ZrHfCGe (P-6m2), neutral missing C atom (v(C)), supercell of 32 atoms by HSE -> density of states within about 0.4 eV of the Fermi energy 0.357 states/eV per atom
Bi2SnCd (I-42d), neutral missing Cd atom (v(Cd)), supercell of 32 atoms by LDA (remark: doubtful) -> density of states within about 0.4 eV of the Fermi energy 0.370 states/eV per atom
InZr2C (R-3m) by HSE -> density of states within about 0.4 eV of the Fermi energy 0.258 states/eV per atom
Al3RhNb2 (P63/mmc) by r²SCAN-L -> density of states within about 0.4 eV of the Fermi energy 0.608 states/eV per atom